Co2FeGe8Ni (Immm)
functional: DFT-HSE06
theoretical band gap: 0.00 eV

Se3Sn2Sr (P-3m1)
functional: DFT-HSE06
theoretical band gap: 0.76 eV

rhombohedral elemental antimony, -1.5% biaxial strain parallel to (10-10)
functional: DFT-r2SCAN
theoretical band gap: 0.00 eV
lab value: unstrained Sb (amorphous): band gap = 0.1 eV

GeSi3WZr3 (Pm)
functional: HISS
theoretical band gap: 0.00 eV

BiNa2Te4Y (P2/m), (100) biaxial strain, ε_∥ = +2%, ε_⊥ = 0
functional: DSH
theoretical band gap: 1.94 eV

Pt3Rh (Pm-3m), at 4 GPa
functional: DFT-PBEsol
theoretical band gap: 0.00 eV

Ba5O15V4 (P-3m1)
functional: DFT-PBEsol
theoretical band gap: 1.47 eV

MoSi2Ta2 (P4/mbm)
functional: r²SCAN+SOC
theoretical band gap: 0.00 eV

CdS4Se2Zn5 (P3m1)
functional: DD-RSH-CAM+SOC
theoretical band gap: 2.17 eV

Li2Na2O4Sn (C2/m), uniaxial strain ε = -1.5% along [100]
functional: r²SCAN+D3(BJ)
theoretical band gap: 2.85 eV

CaLaPdZn2 (Imm2), (100) biaxial strain, ε_∥ = +2.4%, ε_⊥ = 0
functional: DFT-PBEsol
theoretical band gap: 0.00 eV

PbRh2Sn3 (Fmm2), under 12 GPa pressure
functional: DFT-HSE06
theoretical band gap: 0.00 eV

Li2O (Fm-3m)
functional: optB88-vdW
theoretical band gap: 5.40 eV
lab value: band gap = 8.0 eV (single crystal)

hafnium germanate (Cmmm)
functional: MS-B86bl
theoretical band gap: 1.89 eV

chalcopyrite CuInSe2 (I-42d)
functional: DFT-HSE06
theoretical band gap: 0.76 eV
lab value: band gap = 1.02 eV (chalcopyrite)

N2OTi2 (I4/mmm)
functional: DFT-PBEsol
theoretical band gap: 0.56 eV

Cs2Mg2S4Sr (C2/m)
functional: DD-PBE0
theoretical band gap: 4.61 eV

La2NbSe8Ta (C2)
functional: DFT-HSE06
theoretical band gap: 0.63 eV

zircon-type scandium orthoarsenate
functional: DFT-HSE06
theoretical band gap: 5.95 eV

SrAu3 (R-3m), on the lattice of SrZn3
functional: DFT-HSE06
theoretical band gap: 0.00 eV

isoferroplatinum (FePt3), uniaxial strain ε = +3% along [110]
functional: DFT-HSE06
remark: not the ground state
theoretical band gap: 0.00 eV

ordered Ga0.5Al0.5N (P4/mmm), uniaxial strain ε = -1.5% along [100]
functional: DFT-HSE06
theoretical band gap: 2.56 eV

Li2BaSiS4 (I-42m)
functional: DFT-HSE06
theoretical band gap: 3.73 eV

Ga5PAs3Sb (R3m)
functional: HSE12s
theoretical band gap: 0.50 eV